Crystal  Space group  System  Method  Remark  Result
SiO2 glass with six Si atoms per OH group (represented by Si36O75H6)  -  reaction Si-OH + HBr → Si-Br + H2O of one molecule with one Si-OH bond, at one 1.61 Å bond picked as typical, with the attacked Si bonded to 4 O, and the leaving O to 1 H and 1 Si at an angle of 120° to the bond  r2SCAN+rVV10  this method missed its lab check on reaction energies; the glass is a bond-switching model  reaction free energy ΔG (T = 25 °C, p = 1 bar for each gas, byproduct desorbed into the gas) 0.50 eV; reaction free energy ΔG (T = 400 °C, p = 1 bar for each gas, byproduct desorbed into the gas) 0.49 eV; reaction free energy ΔG (T = 900 °C, p = 1 bar for each gas, byproduct desorbed into the gas) 0.49 eV
α-AlF3(01-12) at its fivefold-coordinated site  -  reaction Al(acnac)3* → Al vacancy + Al(acnac)3(g) (acnac = 4-iminopent-2-en-2-olate) at a top Al atom (originally bonded to 5 F), 1.92 nm² cell  HSE06-D3(BJ)//r2SCAN+rVV10  not checked against measurements; a state may be metastable  desorption energy of the volatile etch product 4.11 eV
a-In-Zn-O (cation ratio In:Zn = 2:1)  -  O atom (bonded to 3 In; 2.83 Å from the defect) at an O vacancy holding two H (charge +2; as one H on metal and a hydroxyl; the missing O was bonded to 3 In and 1 Zn; nearest metals In at 2.1 Å, In at 2.1 Å, In at 2.6 Å, Zn at 2.9 Å and In at 3.2 Å)  r2SCAN meta-GGA  such values missed their lab check; a learned potential made the glass  oxygen-17 quadrupolar coupling C_Q 5.27 MHz; electric field gradient asymmetry parameter 0.71
the gas-phase dissociative ionization e⁻ + BMe3(thf) → BMe2(thf) + CH3⁺ + 2 e⁻  -  thf: tetrahydrofuran  B2GP-PLYP-D3(BJ)//ωB97X-D3(BJ)  not checked against measurements  thermodynamic threshold (T = 0 K) 13.92 eV
fluorinated monoclinic HfO2 (-111) with 18.3 fluorine atoms per square nanometre, after 4.6 replacements per square nanometre of an O atom by 2 fluorine atoms  -  one impact of a neutral 25 eV Ar atom, incident along the normal, on a line that passes 0.85 Å from F 2.1 Å below the top and 1.61 Å from Hf 2.9 Å below the top, slab at 0 K, at the moment of the greatest force on the projectile  r2SCAN meta-GGA  not checked against measurements; one trajectory, not a mean  P.E. w.r.t. the resting slab and a non-interacting projectile 7.21 eV
a free-standing (001) film of 2 cation layers cut from polar orthorhombic (Pca21) ZrO2  -  polar axis c, 1×2 cell, with 1 × (O²⁻ added on the positive face and O²⁻ taken off on the negative face) per 53 Å² cell, faces named by its polarization as cut  one-shot HSE06 on r2SCAN+rVV10 orbitals and geometries  not checked against measurements; the film left that phase as it relaxed, and what it became depends on the search  surface excess energy per unit area relative to the parent crystal, averaged over both sides 1.026 J/m²; energy difference E − E_m (m: bulk monoclinic P21/c phase) 917.5 meV per cation
GaAl7N8  Cm  C on Al's site, an ordered alloy, on the 4b site with 4 N neighbours at a mean 1.89 Å  DD-RSH-CAM  a further charge may be stable; this method missed its lab check  minimum stable charge state -3 e
interstitial B at the coincidence interface of Si-terminated CoSi2(111) with Si-terminated 3C-SiC(111)  -  one solute atom per 1.10 nm², matched at 9:13 surface cells, rotated by 13.9°, SiC strained by 1.5% and 1.5%  RPBE  not checked against measurements; an idealized interface, with no sites tried inside the SiC; it's nearly two separate defects in one place  segregation energy from its most stable form, which pushes one Co off its site into an interstice, in bulk CoSi2 (negative if bound) (most stable site) -1.37 eV
C  Fd-3m, no. 227  B-vacancy complex (V_C–B_C), net spin 0 μB at charge +1 and 1 μB at charge 0  DD-r2SCAN  such barriers missed their lab check, and real ones can be far lower  classical activation energy for hole capture at charge 0, from the CC diagram 1.22 eV; Marcus barrier for hole capture in charge state 0 1.06 eV
NH2/NH-terminated β-Si3N4(0001) (6.0 NH2 nm⁻², 6.0 NH nm⁻²)  -  band of the skeletal bend at Si bonded to C, N and two O (mixed with the skeletal bend at CH bonded to two C; the 3rd highest in wavenumber of 3 such; one mode per cell) at the reacting site after the step N-H* + SiPh(OMe)3 → N-SiPh(OMe)2* + MeOH, 1.5 nm² cell  r2SCAN+rVV10  not checked against measurements; the product may have lower forms; less sure, as it couples to atoms that were held  IR intensity per cell with the field normal to the surface 10 km/mol
a-In-Zn-O (cation ratio In:Zn = 1:1)  -  O atom (bonded to 4 In; to 3 In without the defect; 2.91 Å from the defect) at interstitial H (charge -1; as H on metal; nearest metals In at 1.8 Å, Zn at 2.6 Å, In at 3.1 Å, Zn at 3.1 Å and Zn at 3.1 Å)  HSE06 on r2SCAN geometries  such values missed their lab check; a learned potential made the glass; usually not the lowest form at this charge  oxygen-17 quadrupolar coupling C_Q 3.22 MHz
a-In-Ga-O (cation ratio In:Ga = 1:2)  -  O atom (bonded to 1 In and 2 Ga; 3.16 Å from the defect) at an O vacancy (charge +2; the missing O was bonded to 1 In and 2 Ga; nearest metals Ga at 2.4 Å, In at 2.5 Å, Ga at 2.5 Å, In at 3.1 Å and Ga at 3.6 Å)  HSE06 on r2SCAN geometries  such values missed their lab check; a learned potential made the glass; includes a lasting rearrangement of the glass  oxygen-17 quadrupolar coupling C_Q 6.11 MHz
single bismuth atom on the (110) face of tungsten  -  -  r2SCAN+rVV10  this method missed its lab check on barriers  lowest hopping diffusion barrier 0.573 eV
Ge–O bond cleavage in Ge(OH)3-OGe(OH)3 (a cluster model of GeO2) by HF2⁻ in aqueous solution  -  4 further explicit waters, etchant at 1 mol/L, associative path  LC-ωPBE-D3(BJ)/SMD//B3LYP-D4  this method missed its lab check  complexation free energy at 25 °C (reactant complex minus separated reactants) 7.5 kJ mol⁻¹; activation free energy from the separated reactants to the first transition state (Ge–F bond formation) at 25 °C 26.8 kJ mol⁻¹; ΔG of the first intermediate (adduct) vs. separated reactants at 25 °C 7.5 kJ mol⁻¹; free energy of intermediate 2 (an adduct) with respect to the isolated reactants at 25 °C 12.0 kJ mol⁻¹; Gibbs free energy of TS3 (Ge-O bond cleavage) relative to the separated reactants at 25 °C 23.6 kJ mol⁻¹; ΔG of the product complex vs. separated reactants (25 °C) -14.2 kJ mol⁻¹
3C-SiC (space group F-43m) doped with 3.0×10²¹ cm⁻³ S occupying 6.25% of the Si sites  -  periodic array of neutral dopants, at the undoped r2SCAN lattice, site symmetry 3m, no spin-orbit coupling  HSE06 on r2SCAN geometries  not checked against measurements; another form is close in energy, and other methods may prefer it  calculated doped-supercell band gap (filled to empty bands, sampled k-points) 0.874 eV
bare Ti(0001) slab  -  surface Ti atom (bonded to 2 H and 9 Ti, and to 2 C and Si of the adsorbate; 0.5 Å above the adsorbate-free surface's top heavy atom) beside reacted SiMe3Cl (split into C3H7Si (on Ti), 2 × H (on Ti) and Cl (on Ti)), coverage 0.84 per nm²  r2SCAN+rVV10  other products may be lower  Ti–Si(ads) bond length 2.76 angstrom
amorphous InGaZnO_x (In/Ga/Zn molar ratio 10/1/1)  -  In atom (bonded to 5 O; 2.89 Å from the defect) (the higher in shift of 2 such) at interstitial H (charge -1; as H on metal; nearest metals In at 1.8 Å, Ga at 2.3 Å, In at 2.9 Å, In at 2.9 Å and In at 3.7 Å)  r2SCAN meta-GGA  not checked against measurements; a learned potential made the glass; usually not the lowest form at this charge; without the cell's charged background, about 0.2 eV higher per unit of positive charge; with the core hole its sign may differ  initial-state In 1s core-level binding energy shift relative to the In average in the defect-free film 0.32 eV; initial-state chemical shift of the In 1s XPS binding energy from the same atom's defect-free value -0.24 eV
wurtzite GaN with Ca on 8.33% of the cation sites and Nb on 4.17% of the cation sites  -  stress-free, one quasi-random Ga42Ca4Nb2N48 cell  DFT-LDA  not checked against measurements  static dielectric tensor component ε_11 = ε_22 at constant strain (3 ∥ c) 10.62; static dielectric constant along c at fixed strain 11.87
vacancy on the Ga site near the interface of SiO2 and GaN (1-100)  -  4.3 Å into the GaN from interface 2, at a site bonded to 4 N  HSE06 hybrid DFT  one site in one model; a metastable level; the defect moves or rebonds away from this site; not converged with the cell's size; this method missed its lab check  vertical transition level relative to the valence band maximum of GaN, q = +3 → +2 2.10 eV; Franck-Condon relaxation energy in charge state +2 after the vertical transition from +3 0.96 eV; vertical transition level relative to the valence band maximum of GaN, q = +2 → +3 0.16 eV; Franck-Condon relaxation energy in charge state +3 after the vertical transition from +2 0.99 eV; mass-weighted displacement ΔQ between charge states +3 and +2 4.6 amu^½ Å
a-In-Ga-O (cation ratio In:Ga = 1:1)  -  In atom (bonded to 5 O; 3.62 Å from the defect) at interstitial H (charge +1; as a hydroxyl; nearest metals Ga at 2.4 Å, Ga at 2.5 Å, Ga at 2.5 Å, Ga at 2.6 Å and In at 3.2 Å)  r2SCAN meta-GGA  such values missed their lab check, which had only other elements; a learned potential made the glass  indium-115 quadrupolar coupling C_Q 179 MHz; electric field gradient asymmetry parameter 0.19
Ni2Al3  P-3m1, no. 164  La-on-Al substitution (La_Al), the lowest of the inequivalent sites  r2SCAN meta-GGA  -  net Bader charge of lanthanum 1.05 e; atomic magnetic moment of lanthanum 0 μ_B; defect relaxation volume 18.4 Å3; minimum La-Ni distance 2.33 angstrom; minimum La-Al distance 2.98 angstrom
AlN  -  vacancy–Si complex (V_Al–Si_Al), charge +1, C1 symmetry, local vibrational mode: the only one, mainly a stretch of N-Si  r2SCAN meta-GGA  the ground state's spin is unsure; may lie within the host's longitudinal optical band  squared amplitude of the normalised mass-weighted eigenvector on one N atom at a distance of 1.72 Å from the defect Si 0.62; fraction of the mode's kinetic energy localized on the defect's Si atom 0.17
zinc-blende GaP  F-43m  Si on P's site, charge 0, spin 1/2, about Cs symmetry, nucleus: P with 4 Ga at 2.35 to 2.38 Å, 3.84 Å from the atom with the most spin  HSE06 hybrid DFT  probably depends on the cell's size; sensitive to the k-mesh; the isotropic part lacks core polarization  eigenvalue of A(³¹P) closest to zero 0.51 MHz; middle principal phosphorus-31 HFC value by magnitude 0.61 MHz; ³¹P A-tensor principal component of greatest magnitude 36.1 MHz
Pd2In  Pnma, no. 62  (101) top surface, current along [010], single crystal with fully diffuse surfaces  r2SCAN + a Boltzmann size-effect model  not checked against measurements; its bulk resistivity comes from a calculation that missed its lab check  resistivity of a 5 nm wide square wire at 295 K 28.1 μΩ·cm; resistivity of a 10 nm wide square wire at 295 K 18.9 μΩ·cm; resistivity of a 20 nm wide square wire at 295 K 14.3 μΩ·cm